DFT results

Formula  Space group  experiment  Theory  Result
orthorhombic MgMnHfSe4  Imma  -  r2SCAN shifted to the HSE06 gap  refractive index for 589 nm light polarised parallel to the a-axis 2.93; refractive index n along [010] at λ = 589 nm 3.20; refractive index n_c at 589 nm 3.25
orthorhombic SrScPO  Pmc21  -  r2SCAN shifted to the HSE06 gap  refractive index for 589 nm light polarised parallel to the a-axis 2.89; refractive index n along [010] at λ = 589 nm 2.46; refractive index n_c at 589 nm 2.47
CsK2Ho(PO4)2  P-3m1  -  r2SCAN shifted to the HSE06 gap  ordinary refractive index at 589 nm 1.65; refractive index n_c at 589 nm 1.64
C10H8Cl2O4  P-1  -  r2SCAN+rVV10 shifted to the HSE06 gap  n (λ = 589 nm, E at 18° to a) 1.57; RI at 589 nm (vibration direction 29° from b) 1.85; refractive index (589 nm, 18° from c) 1.95
triclinic Gd2Ge2O7  P-1  -  r2SCAN shifted to the HSE06 gap  refractive index (589 nm, 40° from c) 1.88; RI at 589 nm (vibration direction 24° from b) 1.90; n (λ = 589 nm, E at 34° to a) 1.91
monoclinic Li3TlIn2O6  C2/m  -  r2SCAN shifted to the HSE06 gap  refractive index along c* at a wavelength of 589 nm 2.03; refractive index for 589 nm light polarised parallel to the a-axis 2.09; refractive index n along [010] at λ = 589 nm 2.09
triclinic Bi17W3O33  P1  -  r2SCAN+U shifted to the HSE06 gap  n (λ = 589 nm, E at 28° to a) 2.33; refractive index (589 nm, 36° from c) 2.65; refractive index (589 nm, 60° from c) 2.68
triclinic Na2Li2MoO4  P-1  -  r2SCAN+U shifted to the HSE06 gap  RI at 589 nm (vibration direction 47° from b) 1.84; n (λ = 589 nm, E at 26° to a) 1.97; refractive index (589 nm, 27° from c) 2.09
rhombohedral RbBe2ScCl8  R-3  -  r2SCAN+rVV10 shifted to the HSE06 gap  ordinary refractive index at 589 nm 1.79; refractive index n_c at 589 nm 1.80
Fr3PdH5  P4/mbm  -  r2SCAN shifted to the HSE06 gap  ordinary refractive index at 589 nm 1.94; refractive index n_c at 589 nm 1.97
monoclinic CoTeCl  C2/m  -  r2SCAN+rVV10 shifted to the HSE06 gap  n (λ = 589 nm, E at 49° to a) 3.62; refractive index n along [010] at λ = 589 nm 4.16; refractive index (589 nm, 23° from c) 5.49
triclinic C15H21N2P  P-1  -  r2SCAN+rVV10 shifted to the HSE06 gap  RI at 589 nm (vibration direction 34° from b) 1.72; n (λ = 589 nm, E at 42° to a) 1.75; refractive index (589 nm, 50° from c) 1.88
monoclinic RbNdBeF6  P21/m  -  r2SCAN shifted to the HSE06 gap  refractive index (589 nm, 55° from c) 1.46; n (λ = 589 nm, E at 32° to a) 1.47; refractive index n along [010] at λ = 589 nm 1.47
tetragonal LiGeBO4  I-4  refractive index = 1.6857 (at 589 nm, middle principal value), refractive index = 1.6914 (at 589 nm, greatest principal value)  r2SCAN shifted to the HSE06 gap  ordinary refractive index at 589 nm 1.69; refractive index n_c at 589 nm 1.67
monoclinic Li4RhZrO6  C2  -  r2SCAN shifted to the HSE06 gap  refractive index (589 nm, 26° from c) 1.77; RI at 589 nm (vibration direction 34° from b) 2.08; n (λ = 589 nm, E at 39° to a) 2.83
monoclinic SrV4O8  C2/m  -  r2SCAN+U shifted to the HSE06 gap  refractive index n along [010] at λ = 589 nm 2.00; refractive index along c* at a wavelength of 589 nm 1.92; refractive index for 589 nm light polarised parallel to the a-axis 3.36